Calculations on As4Ca2CsRb3Sr2 (Fmm2) (at 1.5 GPa) with r²SCAN+D3(BJ)-ATM yield an average high-frequency dielectric constant of 5.320 and a polarization-averaged long-wavelength refractive index of 2.306.
Calculations on AsN6Sb (R3) (+1.5% uniaxial strain along [11-20], other dimensions held) with EV93 (remark: doubtful) yield an average high-frequency dielectric constant of 9.351 and a polarization-averaged long-wavelength refractive index of 3.058.
With PBEsol, we obtain for CsBe4P3 (P4/mmm) (at 4 GPa) (remark: doubtful) an average high-frequency dielectric constant of 8.996 and a polarization-averaged long-wavelength refractive index of 2.999.
Calculations on Ge4Pd3PtTi4 (P-43m) with PBEsol (remark: doubtful) yield an average high-frequency dielectric constant of 20.92 and a polarization-averaged long-wavelength refractive index of 4.574.
With PBEsol, we obtain for K2Li2Te4Ti (C222) (remark: doubtful) an average high-frequency dielectric constant of 5.764 and a polarization-averaged long-wavelength refractive index of 2.401.
Calculations on Br4GeK2 (C2/m) with PBEsol yield an average high-frequency dielectric constant of 4.093 and a polarization-averaged long-wavelength refractive index of 2.023.
With PBEsol, we obtain for KRb2Sc3Te6 (Cm) (remark: doubtful) an average high-frequency dielectric constant of 8.425 and a polarization-averaged long-wavelength refractive index of 2.902.
With PBEsol, we obtain for Al2OS5Si2 (Cm) an average high-frequency dielectric constant of 6.678 and a polarization-averaged long-wavelength refractive index of 2.584.
In the lab, unstrained KTaO3 (Pm-3m) shows an electronic permittivity of 4.592. In the lab, unstrained KTaO3 (cubic perovskite, Pm-3m) shows a refractive index of 2.24 (at 633 nm, 298 K). Calculations on potassium tantalum oxide (Pm-3m) (+2.4% uniaxial strain along [001]) with LDA yield an average high-frequency dielectric constant of 5.544, a polarization-averaged long-wavelength refractive index of 2.355 and a birefringence n∥ − n⊥ relative to the optic axis of 0.021.
Calculations on Cd3S2Te (Cmc2_1) with r2SCAN yield an average high-frequency dielectric constant of 6.147 and a polarization-averaged long-wavelength refractive index of 2.479.
With r2SCAN, we obtain for AsB2K6PSb2 (P1) an average high-frequency dielectric constant of 4.519 and a polarization-averaged long-wavelength refractive index of 2.126.
Calculations on MgNa2Se4Zr (P2/m) (-0.5% biaxial strain in the (010) plane) with r2SCAN (remark: doubtful) yield an average high-frequency dielectric constant of 6.569 and a polarization-averaged long-wavelength refractive index of 2.563.
With r2SCAN, we obtain for AuBiNaRb (Ama2) (remark: doubtful) an average high-frequency dielectric constant of 9.514 and a polarization-averaged long-wavelength refractive index of 3.084.
Calculations on Ga2In2SSe3 (Pm) with r2SCAN (remark: doubtful) yield an average high-frequency dielectric constant of 7.304 and a polarization-averaged long-wavelength refractive index of 2.703.
Calculations on ClHNa2O (P2_1/m) with r2SCAN yield an average high-frequency dielectric constant of 2.345 and a polarization-averaged long-wavelength refractive index of 1.531.
Calculations on AgTe2Y (P-3m1) with EV93 yield an average high-frequency dielectric constant of 11.86 and a polarization-averaged long-wavelength refractive index of 3.444.
Calculations on GeO6SiSn (P312) (-3% biaxial strain in the (0001) plane) with N12 yield an average high-frequency dielectric constant of 3.824, a polarization-averaged long-wavelength refractive index of 1.956 and a birefringence n∥ − n⊥ relative to the optic axis of 0.006.
Calculations on AlAsLaP (R3m) with PBEsol (remark: doubtful) yield an average high-frequency dielectric constant of 11.12 and a polarization-averaged long-wavelength refractive index of 3.335.
Calculations on Au2Br3IRb6 (C2) with HLE16 yield an average high-frequency dielectric constant of 2.358 and a polarization-averaged long-wavelength refractive index of 1.536.
Calculations on LiPbRhTi (F-43m) (on the lattice of LiZrRhPb) with PBEsol (remark: doubtful) yield an average high-frequency dielectric constant of 24.67 and a polarization-averaged long-wavelength refractive index of 4.966.
Calculations on Br2Cl4Rb2Zr (I4/mmm) (on the lattice of Rb2TiCl4Br2) with PBEsol yield an average high-frequency dielectric constant of 3.457, a polarization-averaged long-wavelength refractive index of 1.859 and a birefringence n∥ − n⊥ relative to the optic axis of 0.063.
With PBEsol, we obtain for Cl2HfI4K2 (C2/m) (+2.4% uniaxial strain along [001], other dimensions held) an average high-frequency dielectric constant of 3.895 and a polarization-averaged long-wavelength refractive index of 1.974.
Calculations on CaIn2Mg2N4 (Cm) with PBEsol (remark: doubtful) yield an average high-frequency dielectric constant of 7.907 and a polarization-averaged long-wavelength refractive index of 2.812.
Calculations on CdGaInO6Si (R3) with PBEsol yield an average high-frequency dielectric constant of 4.525 and a polarization-averaged long-wavelength refractive index of 2.127.
With r2SCAN, we obtain for BaBiAsB2O7 (R3) an average high-frequency dielectric constant of 3.715, a polarization-averaged long-wavelength refractive index of 1.927 and a birefringence n∥ − n⊥ relative to the optic axis of -0.172.
Calculations on Li2TiN2 (P-3m1) with PBEsol (remark: doubtful) yield an average high-frequency dielectric constant of 10.22 and a polarization-averaged long-wavelength refractive index of 3.198.
Calculations on Cd4SiGeO8 (F-43m) (on the lattice of Zn4SiGeO8) with LDA yield an average high-frequency dielectric constant of 4.154, a polarization-averaged long-wavelength refractive index of 2.038 and a birefringence n∥ − n⊥ relative to the optic axis of 0.000.
Calculations on scandium orthovanadate (P2/c) with r²SCAN+D3(BJ) yield an average high-frequency dielectric constant of 6.027 and a polarization-averaged long-wavelength refractive index of 2.455.
In the lab, unstrained MgTiO3 (geikielite (hexagonal), R-3) shows a refractive index of 2.19 (mean index). Calculations on LiNbO3-type magnesium metatitanate (R3c) (+1% uniaxial strain along [11-20]) with r²SCAN+D3(BJ)-ATM yield an average high-frequency dielectric constant of 4.695 and a polarization-averaged long-wavelength refractive index of 2.167.
With PBEsol, we obtain for lithium niobite (R3m) an average high-frequency dielectric constant of 8.447 and a polarization-averaged long-wavelength refractive index of 2.906.
With r2SCAN, we obtain for Sr2Ca2Mg2As3P (Cm) an average high-frequency dielectric constant of 7.554 and a polarization-averaged long-wavelength refractive index of 2.748.
Calculations on K2Mg2PSb (P2_1/m) (2 + 2 superlattice) with PBEsol (remark: doubtful) yield an average high-frequency dielectric constant of 7.019, a lattice thermal conductivity at room temperature, averaged over x, y and z of 2.256 W/m·K, a κl,avg (300 K, no isotope scattering) of 2.278 W/m·K and a polarization-averaged long-wavelength refractive index of 2.649.